Simulation summary

| formula | space group | theory | result | measured |
|---|---|---|---|---|
| C16H21NOTi | P-1 | r2SCAN+rVV10 shifted to the HSE06 gap | n(0) 1.81; ion-clamped dielectric constant 3.28; n at 589 nm 1.87; optical anisotropy Δn in the long-wavelength limit 0.227; birefringence at 589 nm 0.282; Abbe value 18 | - |
| CoCuLiF6 | P42nm | r2SCAN+U shifted to the HSE06 gap | n(0) 1.72; ion-clamped dielectric constant 2.97; n at 589 nm 1.86; optical anisotropy Δn in the long-wavelength limit 0.106; birefringence at 589 nm 0.193; Abbe value 3.6 | - |
| Ga6La4O15 | Ima2 | r2SCAN shifted to the HSE06 gap | n(0) 1.90; ion-clamped dielectric constant 3.61; n at 589 nm 1.93; optical anisotropy Δn in the long-wavelength limit 0.040; birefringence at 589 nm 0.041; Abbe value 42 | - |
| UCs4Br7 | C2/m | r2SCAN+U shifted to the HSE06 gap | n(0) 1.68; ion-clamped dielectric constant 2.84; n at 589 nm 1.73; optical anisotropy Δn in the long-wavelength limit 0.009; birefringence at 589 nm 0.015; Abbe value 13 | - |
| Co2MgS4 | Fd-3m | r2SCAN shifted to the HSE06 gap | n(0) 2.92; ion-clamped dielectric constant 8.53; n at 589 nm 3.29; photon energy at which the direct absorption coefficient reaches 1 μm⁻¹ 2.63 eV; calculated offset of the absorption onset above the band gap 0.70 eV; photon energy at which the direct absorption coefficient reaches 10 μm⁻¹ 2.79 eV | - |
| Na2LiPuBr6 | R3 | r2SCAN+rVV10 shifted to the HSE06 gap | n(0) 1.72; ion-clamped dielectric constant 2.96; n at 589 nm 1.74; optical anisotropy Δn in the long-wavelength limit 0.006; birefringence at 589 nm 0.007; Abbe value 42 | - |
| NaK2OI | P4/mmm | r2SCAN+rVV10 shifted to the HSE06 gap | n(0) 1.76; ion-clamped dielectric constant 3.09; n at 589 nm 1.82; optical anisotropy Δn in the long-wavelength limit 0.016; birefringence at 589 nm 0.020; photon energy at which the direct absorption coefficient reaches 1 μm⁻¹ 2.63 eV | - |
| ErPS4 | I41/acd | r2SCAN shifted to the HSE06 gap | n(0) 2.37; ion-clamped dielectric constant 5.61; n at 589 nm 2.48; optical anisotropy Δn in the long-wavelength limit 0.053; birefringence at 589 nm 0.060; Abbe value 17 | - |
| Cu3FrS2 | P-3m1 | r2SCAN+rVV10 shifted to the HSE06 gap | n(0) 2.19; ion-clamped dielectric constant 4.80; n at 589 nm 2.38; optical anisotropy Δn in the long-wavelength limit 0.247; birefringence at 589 nm 0.409; Abbe value 6.5 | - |
| CrMnYO6 | P-31c | r2SCAN+U shifted to the HSE06 gap | n(0) 2.59; ion-clamped dielectric constant 6.69; n at 589 nm 3.26; optical anisotropy Δn in the long-wavelength limit 0.147; birefringence at 589 nm 0.005; photon energy at which the direct absorption coefficient reaches 1 μm⁻¹ 1.90 eV | - |
| Ba4AsH5 | C2/m | r2SCAN+rVV10 shifted to the HSE06 gap | n(0) 2.25; ion-clamped dielectric constant 5.07; n at 589 nm 2.59; optical anisotropy Δn in the long-wavelength limit 0.058; birefringence at 589 nm 0.164; photon energy at which the direct absorption coefficient reaches 1 μm⁻¹ 2.26 eV | - |
| SiS2-type BeI2 | - | r2SCAN shifted to the HSE06 gap+SOC | n(0) 1.99; ion-clamped dielectric constant 3.95; n at 589 nm 2.04; optical anisotropy Δn in the long-wavelength limit 0.075; birefringence at 589 nm 0.083; Abbe value 27 | refractive index = 1.988 (orthorhombic, at 589 nm, greatest principal value) |
| NaB13C2 | Imma | r2SCAN shifted to the HSE06 gap | n(0) 2.57; ion-clamped dielectric constant 6.58; n at 589 nm 2.66; optical anisotropy Δn in the long-wavelength limit 0.156; birefringence at 589 nm 0.180; Abbe value 23 | - |
| V6O7F5 | P1 | r2SCAN+U shifted to the HSE06 gap | n(0) 2.63; ion-clamped dielectric constant 6.90; n at 589 nm 2.36; optical anisotropy Δn in the long-wavelength limit 0.577; birefringence at 589 nm 1.095; photon energy at which the direct absorption coefficient reaches 1 μm⁻¹ 1.22 eV | - |
| MgCdAsO4F | C2/c | r2SCAN shifted to the HSE06 gap | n(0) 1.75; ion-clamped dielectric constant 3.07; n at 589 nm 1.78; optical anisotropy Δn in the long-wavelength limit 0.029; birefringence at 589 nm 0.030; Abbe value 46 | - |
| Cd4PbO5 | I4/m | r2SCAN shifted to the HSE06 gap | n(0) 2.48; ion-clamped dielectric constant 6.15; n at 589 nm 2.75; optical anisotropy Δn in the long-wavelength limit 0.023; birefringence at 589 nm 0.105; photon energy at which the direct absorption coefficient reaches 1 μm⁻¹ 2.66 eV | - |